Computed values

## intermetallic MgTiRuIr in F-43m, No. 216
LDA+SOC results
remark: doubtful: it includes the strain energy of another functional's geometry
formation enthalpy: -0.53 eV atom⁻¹

## tantalum zirconium molybdenum carbide (Ta2ZrMoC4) in Pmmm, No. 47
r²SCAN+SOC results
remark: doubtful: it includes the strain energy of another functional's geometry
formation enthalpy: -0.62 eV atom⁻¹

## MgCu2SiS2Se2 in Fmm2, No. 42
DFT-HSE06 results
formation enthalpy: -0.76 eV atom⁻¹

## intermetallic Mn4Ru2Al3Ga3 in I4/mmm, No. 139
PET-OMat-S (machine-learned potential) results
formation enthalpy: -0.27 eV atom⁻¹

## Ta3CrRu4 in Im-3m
DFT-r2SCAN results
formation enthalpy: -0.33 eV atom⁻¹

## magnesium mercury oxide (Mg3HgO4) in R-3m, No. 166
DFT-r2SCAN results
formation enthalpy: -2.27 eV atom⁻¹

## barium cadmium antimonide (BaCd2Sb) in P4mm, No. 99
r²SCAN+D3(BJ) results
formation enthalpy: -0.45 eV atom⁻¹

## Ta2NbMn3Co3Ga3 in Imm2, No. 44
DFT-HSE06 results
formation enthalpy: 0.11 eV atom⁻¹

## BaSr3Cl4Br4 in I4mm, No. 107
SG4 results
remark: doubtful: it includes the strain energy of another functional's geometry
formation enthalpy: -2.31 eV atom⁻¹

## Ga2SiO5 in Cmcm, No. 63
DFT-HSE06 results
formation enthalpy: -2.19 eV atom⁻¹

## intermetallic Ta2Ti3Ni in R-3m, No. 166
mBEEF results
remark: doubtful: it includes the strain energy of another functional's geometry
formation enthalpy: -0.05 eV atom⁻¹

## intermetallic Y4MgAg in P4/mmm, No. 123
r²SCAN-L results
remark: doubtful: it includes the strain energy of another functional's geometry
formation enthalpy: -0.10 eV atom⁻¹

## SiTeS4 in P2/m, No. 10
PET-MAD-S 1.6+D3(BJ) (machine-learned potential) results
formation enthalpy: -0.32 eV atom⁻¹

## ZnCd5S4Te2 in P1
PBEsol+D3(BJ) results
remark: doubtful: it includes the strain energy of another functional's geometry
formation enthalpy: -0.51 eV atom⁻¹

## cesium rubidium sulfide (Cs3RbS2) in P-4m2, No. 115
PET-OMAD-S (machine-learned potential) results
formation enthalpy: -1.06 eV atom⁻¹

## intermetallic Y2Ag3AuIn2 in P-4m2, No. 115
DFT-PBEsol results
formation enthalpy: -0.51 eV atom⁻¹

## Sn7S2Se2Te3 in C2/m
optPBE-vdW results
formation enthalpy: -0.41 eV atom⁻¹

## stannite Cu2HgGeS4
revTPSS results
remark: doubtful: it includes the strain energy of another functional's geometry
formation enthalpy: -0.21 eV atom⁻¹

## YAgOS in R-3m, No. 166
DFT-HSE06 results
formation enthalpy: -2.11 eV atom⁻¹

## intermetallic VPd2Zn in P4/mmm, No. 123
RPA@r²SCAN results
formation enthalpy: -0.43 eV atom⁻¹

## MgZn4S2Se3 in R3m
PET-OMAD-S+D3(BJ) (machine-learned potential) results
formation enthalpy: -0.82 eV atom⁻¹

## indium aluminum antimonide (In2AlSb3) in Cm, No. 8
DFT-HSE06 results
formation enthalpy: 0.01 eV atom⁻¹

## BeZn4Se2Te3 in Cm, No. 8
DFT-HSE06 results
formation enthalpy: -0.68 eV atom⁻¹

## Li2MgZnN2 in R3m
WC results
remark: doubtful: it includes the strain energy of another functional's geometry
formation enthalpy: -0.50 eV atom⁻¹

## NiAs-type VS in P63/mmc
mBEEF results
formation enthalpy: -0.85 eV atom⁻¹
measured: formation enthalpy -188 kJ/mol (B8, 298 K)

## zinc nickel phosphide (ZnNiP) in F-43m, No. 216
PET-OMat-S (machine-learned potential) results
formation enthalpy: -0.17 eV atom⁻¹

## intermetallic SrCa3Ag in Pm-3m, No. 221
DFT (LDA) results
formation enthalpy: -0.08 eV atom⁻¹

## VP in Cmcm
DFT-r2SCAN results
formation enthalpy: -0.67 eV atom⁻¹
measured: VP (P63/mmc): formation enthalpy -255.2 kJ/mol (298 K, relative to red phosphorus)

## MgScPtAu in F-43m
PET-OMAD-S (machine-learned potential) results
formation enthalpy: -0.89 eV atom⁻¹

## strontium zinc oxide in P3121, No. 152
DFT-PBEsol results
formation enthalpy: -2.13 eV atom⁻¹

## hafnium vanadium phosphide (HfV3P2) in I4mm, No. 107
PET-OMat-S (machine-learned potential) results
formation enthalpy: -0.86 eV atom⁻¹

## intermetallic ZrAgSn in F-43m, No. 216
DFT (LDA) results
remark: doubtful: it includes the strain energy of another functional's geometry
formation enthalpy: -0.12 eV atom⁻¹